DFT results

cubic Ba2TaSbO6 in Fm-3m, no. 225
functional: DFT (r2SCAN)
formation enthalpy: -2.73 eV per atom

monoclinic barium thorium carbide (Ba2ThC6) in C2/c, no. 15
functional: r2SCAN+rVV10
formation enthalpy: -0.20 eV per atom

orthorhombic Ti3Ge3Sb2S in Cmme, no. 67
functional: DFT (r2SCAN)
mean atomic volume: 17.9 A^3/atom

Ag2Sb2O7 in R-3m
functional: DFT (r2SCAN)
maximum local magnetic moment: 0.67 μ_B
saturation magnetization: 0.00 T
magnitude of the spin polarization at the Fermi level: 0.0 %